First-principles data

Task: estimate the rev-vdW-DF2 result for cyclo[CH(SiCl3)CHCHCHCH](ads) → cyclo[CH(SiCl2)CHCHCHCH](ads) + Cl(ads) over Si-terminated NbSi2 (10-12) (remark: the surface itself rearranges).
Answer: breaking Si-Cl bond distance at the TS 3.12 angstrom, ν_imag of the transition state (magnitude, slab frozen) 107 cm-1, q_Bader(ads) at the TS -1.85 e and E_ZPE(TS) − E_ZPE(IS) -0.06 eV

Q: What does rev-vdW-DF2 give for Ga in place of one Cu atom 3.7 Å below the Cu(110) surface?
A: The height of the gallium atom over the uppermost atoms of the pristine surface is -3.72 angstrom, the off-site displacement of Ga is 0.02 angstrom, the d_min(Ga–Cu) is 2.56 angstrom, the Ga Bader charge is 0.26 e and the largest atomic displacement in the host lattice is 0.06 angstrom.

Q: What does B2GP-PLYP-D3(BJ)//ωB97X-D3(BJ) give for the gas-phase dissociation Ni(MeCp)2 → Ni(MeCp) + MeCp (remark: not checked against measurements)?
A: The bond dissociation energy (BDE) at 0 K is 3.06 eV.

Task: estimate the LAK on r2SCAN geometries result for a Zn atom (neighbours O at 1.94, 1.95 and 2.01 Å; nearest metal Ga at 2.90 Å; 1.91 Å from the defect) at an O vacancy (charge +1; the missing O was bonded to 2 Ga and 2 Zn; nearest metals Ga at 1.6 Å, Zn at 1.9 Å, Zn at 2.4 Å, Ga at 2.4 Å and Zn at 3.5 Å) in amorphous InGaZnO4 (remark: a learned potential made the glass; this form is never the stable one in HSE06).
Answer: N_s↑ − N_s↓ in the atom's PAW sphere 0.046 electrons, p-orbital spin population in the atom's PAW sphere 0.049 electrons and net spin of d character in the atom's projector augmented-wave sphere 0.008 electrons

Task: estimate the r2SCAN meta-GGA result for the Cr_{Ru} defect in RuAl (Pm-3m).
Answer: point-defect relaxation volume from a 216-site supercell calculation 2.3 Å^3, distance from the point-defect atom to the closest aluminum atom 2.66 angstrom, net atomic charge of the Cr defect atom from Bader analysis 0.26 e and on-site magnetic moment of the Cr point defect, component along the net moment of the supercell 3.16 Bohr magnetons

Q: What does B2GP-PLYP-D3(BJ)//ωB97X-D3(BJ) give for the gas-phase ion-pair formation e⁻ + Mo(NtBu)2(OH)2 → Mo(NtBu)(OH)2⁻ + NtBu⁺ (rearranged) + e⁻ (remark: not checked against measurements)?
A: The thermochemical threshold at 0 K is 10.21 eV.

Q: What does r2SCAN+rVV10 give for the reaction Si-Si + NH3 → Si-NH2 + H-Si of one molecule with one Si-Si bond in hydrogenated amorphous silicon carbide (a-SiC:H, 42 at.% H, Si40C44H60 cell) (at one 2.33 Å bond picked as typical, with the attacked Si bonded to 1 H, 1 C and 2 Si, and the leaving Si to 3 C and 1 Si at angles of 99°, 103° and 114° to the bond, at the transition state) (remark: the glass is a bond-switching model)?
A: The imaginary frequency (rest of the glass fixed) is 1309 cm-1, the Si(attacked)–Si(leaving) distance is 2.64 angstrom, the interatomic distance from the attacked Si center to the N of the reacting molecule is 1.84 angstrom, the distance d(N–H) between the molecule's N and the H being transferred is 1.31 angstrom and the distance of the transferred hydrogen atom from the leaving silicon atom is 1.80 angstrom.

Task: estimate the PBE0-D3(BJ) result for the gas-phase reaction SiH3Me + HF → SiH3F + CH4.
Answer: ΔH_rxn at 298 K -117.2 kJ/mol and reaction entropy at a temperature of 298 K and a pressure of 1 bar -4 J/(mol K)

Task: estimate the ωB97M-V//ωB97X-D3(BJ) result for the gas-phase dissociation Zr(iPr)Cl3⁻ → Zr(iPr)Cl2 + Cl⁻ (remark: not checked against measurements).
Answer: dissociation energy (T = 0 K) 2.69 eV

Task: estimate the rev-vdW-DF2 result for SiCl3N(CH3)2 adsorbate on IrSi(011) with Si termination, indexed with axes b < a < c.
Answer: vibrational zero-point energy change accompanying adsorption 0.04 eV, net charge of the adsorbed species by Bader analysis -0.01 e, Δφ on adsorption at 1.57 nm² per adsorbate -0.74 eV and highest harmonic wavenumber of the adsorbate 3040 cm-1

Task: estimate the RPBE result for Ta (Im-3m) ([-1-11] shear on (112) at fixed hydrostatic p = 4 GPa, other σ_ij relaxed, σ and ε taken with respect to the unsheared state at p) (remark: past the first instability in r2SCAN).
Answer: true shear stress at a shear strain of 17.5% 6.37 GPa, true shear stress at a shear strain of 19.3% 6.42 GPa, true shear stress at a shear strain of 21% 6.38 GPa, true shear stress at a shear strain of 22.8% 6.17 GPa and true shear stress at a shear strain of 24.5% 5.70 GPa

Task: estimate the r2SCAN-D4/SMD//B3LYP-D4 result for aqueous-phase scission of the silicon–oxygen bond in Si(OSiH3)3-OH (a molecular model for SiO2) by the NH2O⁻ ion (3 extra explicit H2O, [etchant] = 1 M, associative pathway) (remark: this method missed its lab check).
Answer: ΔG of the reactant complex vs. separated reactants (25 °C) -24.4 kJ/mol, relative Gibbs energy of TS1 (Si-O formation, 25 °C, separated reactants taken as zero) 25.3 kJ/mol, G_rel of the 1st intermediate (adduct, T = 25 °C, referenced to separated reactants) -5.3 kJ/mol, ΔG‡(TS2) with respect to the separated reactants for Si–O bond formation at 25 °C 38.9 kJ/mol, second-intermediate free energy referenced to the free reactants (adduct, 25 °C) 19.9 kJ/mol and Gibbs free energy of TS3 (Si-O bond cleavage and H transfer) relative to the separated reactants at 25 °C 24.1 kJ/mol

Task: estimate the ωB97M-V//r2SCAN+rVV10 result for the reaction N-H* + Ru(EtCp)2 → N-Ru(EtCp)* + EtCpH (first ligand exchange) on β-Si3N4(0001) with 6.0 surface NH2 and 6.0 surface NH species per square nanometre (cell cross-section 1.50 nm² parallel to the surface) (remark: not checked against measurements).
Answer: pre-reaction adsorption energy, negative when bound -0.79 eV, E(separated products) − E(separated reactants) 2.11 eV, energy of reaction from isolated reactants to isolated products, at the best site identified 2.03 eV, product-complex energy relative to the separated reactants (products adsorbed, not yet desorbed) 1.77 eV and E_des of the gaseous product 0.34 eV

Q: What does PBEsol on HSE06 geometries give for the V_{O} defect in monoclinic ZrO2 (P2_1/c) (charge +1, spin 1/2, on the O site with 3 Zr at a mean 2.09 Å, about C1 symmetry, nucleus: Zr with 6 O at 2.05 to 2.17 Å, 4.15 Å from the atom with the most spin) (remark: hardly checked against measurements for such a metal; the orbital term is left out, and may be large; the isotropic part lacks core polarization)?
A: The ⁹¹Zr anisotropic hyperfine coupling constant b (A∥ = a + 2b) is -9.16 MHz.

Task: estimate the r2SCAN meta-GGA result for the Σ37 (610)[001] symmetric tilt grain boundary in diamond-cubic Si.
Answer: minimum Si-Si distance 2.30 angstrom

Task: estimate the r2SCAN+rVV10 result for the band of the antisymmetric Hf-O stretch of O bonded to three Hf (mixed with the bend of OH bonded to two Hf; skeletal bend at Hf bonded to seven O; one mode per cell) at the reacting site after the step O-HfCl3* + H2O → O-HfCl2(OH)* + HCl (earlier: HfCl4 binds at O-H and loses Cl as HCl) on hydroxylated monoclinic HfO2(-111), with 2.3 terminal OH and 2.3 bridging OH per nm² (1.3 nm² cell) (remark: the product may have lower forms).
Answer: ⟨d⟩ of the stretching bonds 2.008 angstrom, axial component of the bond's Cartesian interatomic force constant 11.0 eV/Å² and participation of the named motion in the band 34 %

Task: estimate the LDA on PBEsol geometries result for randomly placed Si vacancies in HfSi2 (Cmcm) (5.9 per 100 lattice sites, or 9% of the Si sites).
Answer: density of states at the Fermi level 0.30 states/(eV atom)

Q: What does DFT (PBEsol) give for polar orthorhombic (Pca21) HfO2 with Sn on 6.25% of the cation sites ((111) film at +2% biaxial strain, one quasi-random Hf30Sn2O64 cell) (remark: not checked against measurements)?
A: The a-axis lattice parameter is 5.293 angstrom, the b-axis lattice parameter is 5.054 angstrom and the lattice constant c is 5.075 angstrom.

Task: estimate the harmonic transition-state theory on rev-vdW-DF2 result for C2* → 2 C* on the Ru(0001) surface (remark: this method missed its lab check on barriers).
Answer: base-10 logarithm of the forward reaction rate constant in s⁻¹ at 200 °C 1.1, base-10 logarithm of the forward reaction rate constant in s⁻¹ at 300 °C 3.2, base-10 logarithm of the forward reaction rate constant in s⁻¹ at 400 °C 4.6 and log10 of the reverse rate coefficient in s⁻¹ per surface site at 300 °C, for unit coverages of the reacting species -3.2

Task: estimate the r2SCAN meta-GGA result for the bcc-Nb Σ17(410) STGB ([001] tilt axis) (remark: may depend on the cell's size).
Answer: site-to-nucleus distance of the largest interstitial site 2.33 angstrom

Q: What does unimolecular rate theory on PBE0-D3(BJ) give for gaseous IrF3 (10 Pa in 100 Pa of N2) (remark: the same calculation in ωB97M-V missed its lab check on main-group rates)?
A: The lg(k_upper / s⁻¹) at 100 °C, one-step unimolecular decomposition, sum over channels is -28.7, the lg(k_upper / s⁻¹) at 200 °C, one-step unimolecular decomposition, sum over channels is -20.1, the lg(k_upper / s⁻¹) at 300 °C, one-step unimolecular decomposition, sum over channels is -14.6 and the lg(k_upper / s⁻¹) at 400 °C, one-step unimolecular decomposition, sum over channels is -10.7.

Task: estimate the transition-state theory on HSE06-D3(BJ)//r2SCAN+rVV10 result for diethylzinc adsorbed on a full inhibitor layer of (dimethylamino)trimethylsilane (bound by SiMe3(NMe2) + H* → SiC3H9* + C2H7N; 2.8 per nm²) on amorphous SiO2 with 4.1 OH/nm² (cell footprint 1.45 nm²) (remark: not checked against measurements; one patch of a glass that a learned potential made; the slab has a lower form; with estimated vibrations).
Answer: Arrhenius E_des for intact molecular desorption at 250 °C 0.47 eV, log10 of the molecular desorption rate constant in s⁻¹ at 150 °C 11.3 and log10 of the molecular desorption rate constant in s⁻¹ at 250 °C 12.4

Q: What does ωB97M-V//ωB97X-D3(BJ) give for the gas-phase dissociation HfCpF⁺ → HfF⁺ + Cp (remark: not checked against measurements; spin-contaminated)?
A: The dissociation energy (T = 0 K) is 4.89 eV.

Task: estimate the ωB97M-V//ωB97X-D3(BJ) result for the gas-phase dissociative electron attachment e⁻ + InF3(C2H4) → InF3⁻ + C2H4 (remark: not checked against measurements).
Answer: thermochemical threshold at 0 K -1.70 eV

Task: estimate the optB88-vdW//rev-vdW-DF2 result for CHCHC adsorbed on Rh(211) already carrying 5.6 O adatoms per square nanometre (1.07 nm² of surface per periodic cell) (remark: the same calculation in rev-vdW-DF2 missed its lab check on clean surfaces; the search may have missed a lower arrangement of the layer).
Answer: formation energy relative to CH4(g) and H2(g) 3.28 eV and coverage-induced change in adsorption energy from the clean surface (positive if weaker) 0.79 eV

Task: estimate the BEEF-vdW on rescaled rev-vdW-DF2 geometries result for Ir substituting for one Si atom at a depth of 4.9 Å in Ni/Si-terminated NiSi(111) (shortest axis b, longest axis c) (remark: the same calculation in rev-vdW-DF2 missed its lab check on pure metals).
Answer: energy to replace one silicon atom with iridium using the elemental solids as reservoirs 1.84 eV

Task: estimate the scalar-relativistic r2SCAN result for a two-atom system of uncharged As and Pd in free space (different orbitals for different spins, lowest state found).
Answer: number of unpaired electrons (n_α − n_β) at r = 1.4 Å 3, number of unpaired electrons (n_α − n_β) at r = 1.5 Å 3, number of unpaired electrons (n_α − n_β) at r = 1.6 Å 1, number of unpaired electrons (n_α − n_β) at r = 1.8 Å 1, number of unpaired electrons (n_α − n_β) at r = 2 Å 3 and number of unpaired electrons (n_α − n_β) at r = 2.2 Å 3

Q: What does r2SCAN-D4//ωB97X-D3(BJ) give for the gas-phase dissociative electron attachment e⁻ + TiMeF → TiF + CH3⁻ (remark: not checked against measurements)?
A: The thermochemical threshold at 0 K is 2.74 eV.

Task: estimate the RPBE + defect scattering theory result for Fe on Al's site in NiAl (Pm-3m) (remark: not checked against measurements; the functionals differ widely).
Answer: residual resistivity per atomic percent in the dilute limit 5.22 μΩ cm per at.%

Q: What does HSE06 on r2SCAN geometries give for an In atom (bonded to 5 O; 3.79 Å from the defect) at interstitial H (charge -1; as a hydroxyl; nearest metals Ga at 2.4 Å, In at 2.7 Å, In at 2.7 Å, In at 2.8 Å and In at 2.8 Å) in amorphous In-Ga-Zn-O (In:Ga:Zn = 2:1:1) (remark: such values missed their lab check, which had only other elements; a learned potential made the glass; metals trap two of the electrons, and in HSE06 such forms are almost never as stable as charge +1)?
A: The ¹¹⁵In nuclear quadrupole coupling constant (C_Q) is 261 MHz.

Q: What does scalar-relativistic Hartree-Fock give for a two-atom system of uncharged W and Bi in free space (b = 0 trajectory on the lowest electronic state found, as a function of relative translational energy) (remark: not checked against measurements)?
A: The distance of closest approach r_0 at E = 300 eV is 1.046 angstrom, the distance of closest approach r_0 at E = 1000 eV is 0.790 angstrom and the distance of closest approach r_0 at E = 3000 eV is 0.594 angstrom.

Task: estimate the transition-state theory on RPBE//r2SCAN+rVV10 result for the etch step (*Ge)Ge(OH)3 + H2O(g) + H2O(g) → *GeH + Ge(OH)4(g) + H2O(g) (H2O breaking the last Ge-Ge back bond, with a second H2O as the proton's relay; once the site has reacted with 2 H2O) on Si0.5Ge0.5(100)-(2×1) with its dimer atoms each bearing one H (simulation cell with a 1.22 nm² cross-section parallel to the surface) (remark: r2SCAN+rVV10 missed its lab check on barriers; a higher saddle may lie on the way; a lower path may exist; one random arrangement of the alloy).
Answer: log10 k_ads→TS (s⁻¹) at 25 °C, adsorbed state as reactant -17.7, log10 k_ads→TS (s⁻¹) at 250 °C, adsorbed state as reactant -5.2 and log10 k_ads→TS (s⁻¹) at 600 °C, adsorbed state as reactant 1.5